First-principles data

formula, symmetry, system, method, remark, result
Si (silicon), -, "Pt-C pair (Pt_Si–C_i), charge -1, spin 1/2, about Cs symmetry, nucleus: Pt with 5 Si at 2.35 to 2.51 Å, part of the defect, 3.47 Å from the atom with the most spin", DD-PBE0 on HSE06 geometries, transition-metal guests' couplings missed their lab check, A_iso(¹⁹⁵Pt) -19.7 MHz; ¹⁹⁵Pt dipolar hyperfine constant A_dip (A∥ = A_iso + 2A_dip) 10.8 MHz
corundum (alumina), -, "Nb replacing Al, energetically preferred configuration in each charge state", r2SCAN, not checked against measurements, V_rel (q = 0) 10.7 Å³
"F/H-terminated AlN(10-10) (one F per surface Al, one H per surface N)", -, "etch step *Al + *NH + HCl(g) + H2O(g) → *Al-Cl + *NH-H + H2O(g) (HCl splitting its H-Cl bond over Al and NH, with H2O as the proton's relay), 0.93 nm² slab model", RPBE//r²SCAN+rVV10, not checked against measurements; a better way to the gas may need less, desorption energy E_des of the volatile product 0.18 eV
SiClI3 adsorbed on Si-terminated CoSi2(111), -, -, RPBE//rev-vdW-DF2, the same calculation in rev-vdW-DF2 missed its lab check, "adsorption energy E_ads (negative = bound) 0.32 eV; formation energy (gas-phase reference states: HCl, SiH4, HI, H2) -2.08 eV"
dissociation step NO(a) → N(a) + O(a) on the C49-TiSi2(021) slab terminated by Si (bulk cell a < c < b), -, -, optB88-vdW//rev-vdW-DF2, the same calculation in rev-vdW-DF2 missed its lab check; the surface itself rearranges, activation energy from the adsorbed reactant 0.03 eV
Hf(NMe2)4 adsorbed on bare RuO2(110), -, "coverage 0.85 per nm², intact", r²SCAN+rVV10, "this method missed its lab check; partly dissociated, with a bond stretched by over 18%; the slab's magnetism is unchecked; the slab's magnetism is probably much exaggerated; at best metastable, as a reacted form is lower in r2SCAN+rVV10", adsorption energy (negative if bound) -4.80 eV
gas-phase reaction Ni(EtCp)2 → Ni(cyclo[C(CH2)CHCHCHCH])(EtCp) + CH3, -, -, r²SCAN+rVV10//PBE0-D3(BJ), not checked against measurements, ΔH_298K of reaction 251.8 kJ mol⁻¹
amorphous-phase HfO2, -, "reaction Hf-O + HF → Hf-F + H-O of one molecule with one Hf-O bond, one site picked for a low TS (d(Hf–O) = 2.08 Å, CN(attacked Hf) = 6 O, CN(leaving O) = 3 Hf, ∠Hf–O–Hf = 106° and 147° to the bond), product", r²SCAN+rVV10, a learned potential made the glass; other bonds change too; the molecule falls apart with no barrier; the attacked bond doesn't fully break, q_Bader(attacked Hf) 2.69 e; q_Bader(leaving O) -1.33 e; Bader charge of the fluorine from the molecule -0.75 e; Bader charge of the transferred hydrogen 0.64 e
"Pca2₁ ZrO2 with 3.12% Ca on cation sites, compensated by vacancies on 1.56% of O sites", -, "film orientation (001), biaxial strain +3%, alloy model: one Zr31CaO63 SQS, domain state: single, tensor axes: 1 = long axis, 3 = P direction from the fluorite reference", r²SCAN+rVV10, not checked against measurements, "effective thin-film piezoelectric coefficient d33,f (substrate-clamped, along the surface normal) -8.05 pm/V"
"NH3/RhSi(011) adlayer system with Si termination (MnP-type, b < a < c)", -, lateral cell area: 1.58 nm², RPBE//rev-vdW-DF2, not checked against measurements; at best metastable in rev-vdW-DF2, "average E_ads at 5.1 adsorbates/nm², negative for exothermic adsorption -0.25 eV"
gas-phase reaction Hf(N(CH3)2)4 → Hf(N(CH3)2)3 + N(CH3)2, -, -, r²SCAN+rVV10//PBE0-D3(BJ), not checked against measurements, ΔH_298K of reaction 364.1 kJ mol⁻¹
amorphous InGaZnO4 (cooled at 270 K/ps), -, "O atom (bonded to 1 Ga and 3 Zn at 1.89 to 2.14 Å), defect-free, quenched sample 5", r²SCAN with semicore states, such values missed their lab check; a learned potential made the glass, nuclear quadrupole coupling constant C_Q of ¹⁷O -3.28 MHz
"p(2×1)-O/Mo(110) (0.5 ML, threefold hollow)", -, "C atom (in C3H3N2; bonded to H, C and N; one of 2 alike) of reacted imidazole (split into C3H3N2 (on Mo) and H (on Mo)), surface concentration Γ = 0.89 nm⁻²", r²SCAN ΔSCF on r²SCAN+rVV10 geometries, "its lab check passed, but had no case like this; other products may be lower", "EB(C 1s) (EF = 0, calibrated to one experimental line) 285.15 eV"
an isolated pair of neutral P and Ba atoms, -, "lowest electronic state found, relative to the separate atoms", scalar-relativistic LDA, not checked against measurements, two-body interaction energy at 1.2 Å separation 73.38 eV; two-body interaction energy at 1.3 Å separation 48.89 eV; two-body interaction energy at 1.4 Å separation 31.75 eV; two-body interaction energy at 1.5 Å separation 20.21 eV; two-body interaction energy at 1.6 Å separation 12.53 eV; two-body interaction energy at 1.8 Å separation 3.885 eV
zinc-blende GaAs, F-43m, "interstitial Zn, in the lowest form on its migration path", r2SCAN, this method missed its lab check, "defect relaxation volume in charge state +2 at EF = E_VBM 18.8 Å³; V_rel (q = +2, EF = CBM) 54.3 Å³"
amorphous Ga2O3, -, "Ga atom (bonded to 4 O at 1.82 to 1.91 Å), defect-free, quenched sample 1", r2SCAN, such values missed their lab check; a learned potential made the glass, C_Q (e²qQ/h) of ⁷¹Ga 14.1 MHz; asymmetry parameter of the nuclear quadrupole interaction 0.57
elementary step CH2CHCO* + O* → CH2CCO* + OH* on Rh(111), -, -, harmonic transition-state theory on optB88-vdW//rev-vdW-DF2, the same calculation in rev-vdW-DF2 missed its lab check on barriers, "log10 of the forward reaction rate per site in s⁻¹ at unit coverages and 200 °C -2.5; log10 of the forward reaction rate per site in s⁻¹ at unit coverages and 300 °C 0.5; log10 of the forward reaction rate per site in s⁻¹ at unit coverages and 400 °C 2.6; log10 of the reverse rate constant in s⁻¹ at 300 °C, per site at unit coverages 3.4"
zinc blende boron arsenide, -, Ru replacing B, HSE06, "unreliable, as a larger cell changes the relaxation energy greatly", average phonon energy ⟨ħω⟩ for hole trapping at a defect of charge 0 32 meV
substitutional Cl on the O site in amorphous In-Zn-O (In:Zn = 1:1), -, "O site with Zn–O = 1.93 Å and In–O = 2.11, 2.13, 2.62 Å before defect formation, EF = E_CBM, chemical potentials from ½Cl2 and ½O2", r2SCAN, a learned potential made the glass; not checked against measurements; one site in one model; includes a lasting rearrangement of the glass, charged-state formation energy (q = +1) 0.70 eV
the aqueous equilibrium [Fe(H2O)6]²⁺ + C2H8N2 ⇌ [Fe(C2H8N2)(H2O)4]²⁺ + 2 H2O, -, "ligand, in any protonation state: ethylenediamine", ωB97M-V/SMD//B3LYP-D4 with no outer waters, this method missed its lab check; the method's mean absolute error on like measurements is 8.1 log units, base-10 logarithm of the binding constant K at 25 °C 10.2; ΔrG° at 25 °C -58.0 kJ mol⁻¹
HfZrO4 (HZO), Pc, "H-O pair (H_i–O_i), ferroelectric orthorhombic phase with alternating (001) planes of Hf and Zr, q = +1, at the O site neighboring 2 Zr at 2.04–2.16 Å and 1 Hf at 2.13 Å", r2SCAN, -, Bader charge of one O atom 2.8 Å from the defect center -1.31 e; Bader charge of one Hf atom 2.8 Å from the defect center 2.65 e; Bader charge of one O atom 2.9 Å from the defect center -0.69 e; Bader charge of one O atom 3.0 Å from the defect center -1.33 e; Bader charge of one Zr atom 3.1 Å from the defect center 2.66 e; Bader charge of one O atom 3.2 Å from the defect center -1.34 e
tetragonal Mo5Si3, I4/mcm, r2SCAN structure, PBEsol + Boltzmann transport with a constant relaxation time, the same calculation in r2SCAN missed its lab check on Hall coefficients for a constant mean free path, "ordinary Hall coefficient R0 at 295 K in a weak field parallel to a (negative for electron-like carriers) -1.32 ×10⁻¹⁰ m³/C; low-field ordinary Hall coeff. (295 K, B ∥ c, n-type negative) 1.53 ×10⁻¹⁰ m³/C; direction-averaged initial slope dρ_H/dB of the ordinary Hall resistivity at 295 K (negative if electron-like) -0.371 ×10⁻¹⁰ m³/C"
"Zn–O bond scission in Zn(OH)(H2O)2–OGa(OH)2(H2O) by the HF2⁻ ion in water (cluster model of In-, Ga-, Zn- or Sn-based oxides like IGZO or ITO)", -, "3 extra explicit H2O, [etchant] = 1 M, incoming ligand coordinates to the metal first", ωB97M-V/SMD//B3LYP-D4, "this method missed its lab check; the metal has fewer neighbors than in many solids, so may react far more easily than its film; the metal may hold too few waters; ωB97M-V's barriers on metals are below measured ones; forms with a further bridge, which can be much lower, were left out", gas-phase electronic contribution to ΔG‡ at 25 °C 32.6 kJ mol⁻¹; continuum solvation contribution to the Gibbs energy of activation at 25 °C -23.6 kJ mol⁻¹; zero-point vibrational energy (ZPVE) contribution to the Gibbs energy of activation at 25 °C 1.5 kJ mol⁻¹; thermal enthalpy term ΔH‡_therm of the Gibbs energy of activation at 25 °C -2.2 kJ mol⁻¹; −TΔS‡ at 25 °C 5.2 kJ mol⁻¹
the gas-phase reaction HfCl3(NiPr2) → HfCl3 + NiPr2, -, -, a collision-limit estimate on r²SCAN-D4//PBE0-D3(BJ), not checked against measurements, log10 of the upper-bound first-order rate constant (s⁻¹) in the high-pressure limit at 200 °C -22.5; log10 of the upper-bound first-order rate constant (s⁻¹) in the high-pressure limit at 300 °C -15.1; log10 of the upper-bound first-order rate constant (s⁻¹) in the high-pressure limit at 400 °C -9.9
gas-phase abstraction Co(acac)2 + H → Co(CH3C(O)CHC(CH2)O)(acac) + H2, -, acac: acetylacetonate, ωB97X-D3(BJ), -, "first reactant's reacting C–H bond length 1.10 Å; first-reactant Mayer bond order for the C–H bond that undergoes reaction 0.95; q(Co) (Hirshfeld, reactant 1) 0.43 e; Hirshfeld charge q(C) at the first reactant's reaction site -0.12 e"
ScF3(100) (5-fold-coordinated site), -, "ligand transfer F* + HCl → Cl* + HF, which hands Cl to a top Sc atom (originally bonded to 5 F), A = 1.62 nm² per surface cell", r²SCAN+rVV10, the saddle covers only a later part of the step; the saddle may be that of another motion, "ZPE correction to the activation energy (from the start of the reaction path) 0.05 eV; zero-point vibrational energy correction to the TS energy, with separated reactants as the zero of energy 0.10 eV"
substitutional Cl on the O site in amorphous Ga-Zn-O (Ga:Zn = 1:5), -, "O site, host d(O–Zn) = 1.82, 2.05, 2.12, 2.18 Å, EF = E_CBM, μ = ½E(Cl2) and ½E(O2)", r2SCAN, a learned potential made the glass; not checked against measurements; one site in one model, charged-state formation energy (q = +1) 0.90 eV
Ru(0001)-(2×2) with 0.25 ML of O in hcp sites, -, "surface Ru atom (bonded to O and 9 Ru, and to O of the adsorbate; 1.1 Å below the adsorbate-free surface's top heavy atom) beside intact adsorbed Si(OEt)4, surface concentration Γ = 0.99 nm⁻²", r²SCAN on r²SCAN+rVV10 geometries, -, "initial-state Bader charge of Ru (no core hole) 0.32 e; QTAIM charge of Ru in the presence of the core hole, including the hole's charge 0.01 e"
non-crystalline In-Ga oxide of metal composition In:Ga = 1:2, -, "O atom (bonded to 1 In and 3 Ga at 1.89 to 2.55 Å), quenched, defect-free, sample ID 1", LAK on r²SCAN geometries, such values missed their lab check; a learned potential made the glass, nuclear quadrupole coupling constant C_Q of ¹⁷O 1.63 MHz
wurtzite Al0.67Sc0.33N with 16.7% Y on the cation sublattice, -, "(0001) film, 0% epitaxial strain, one Al24Sc16Y8N48 SQS supercell, single-domain state", LDA, not checked against measurements, "e33 3.38 C m⁻²; e31 -0.91 C m⁻²; e15 -0.24 C m⁻²; e31,f -3.97 C m⁻²"
In2O3 with an amorphous structure, -, "O atom (bonded to 3 In; 3.22 Å from the defect) at an O vacancy (charge +2; the missing O was bonded to 3 In; nearest metals In at 2.2 Å, In at 2.6 Å, In at 2.7 Å, In at 3.4 Å and In at 3.7 Å)", HSE06 on r²SCAN geometries, such values missed their lab check; a learned potential made the glass; includes a lasting rearrangement of the glass, nuclear quadrupole coupling constant C_Q of ¹⁷O 5.49 MHz
2H-MoS2, P63/mmc, "O on S's site next to Ta on Mo's site, 2H polytype, at the measured lattice, charge -1, Cs symmetry, local vibrational mode: the 3rd highest of 3", RPBE, may lie within the host's longitudinal optical band, harmonic frequency 470 cm^-1